1. ordered Ga0.5Al0.5As0.5P0.5 (Cc): r²SCAN modulus of elasticity in shear 50 GPa, Young's modulus 125 GPa